Crystal  Functional  Remark  Transition level above valence band (+1/0) [eV]  Transition level below conduction band (+1/0) [eV]  Transition level relative to the vacuum level (+1/0) [eV]  Transition level above valence band (0/-1) [eV]  Transition level below conduction band (0/-1) [eV]  Transition level relative to the vacuum level (0/-1) [eV]
substitutional P on the S site in a freestanding puckered GeS monolayer  r²SCAN+rVV10 + SOC  such values missed their lab check  -0.14  2.10  -5.48  0.83  1.13  -4.51